Computed values

Crystal	Space group	System	Method	Work function [eV]
hexagonal Hf3Ir2RhAl3	P-62m, no. 189	(10-10) facet, thickness t = 6.2 Å	LDA	3.65
Sc3Se2S2	C2/m	(110) surface, 3.5 Å film	rev-vdW-DF2	4.38
AgCu	P21/m	(001) surface, 17.9 Å film	GAM	4.13
NbTe2	P-6m2	sheet, 2 layers	HSE06+D3(BJ)	5.27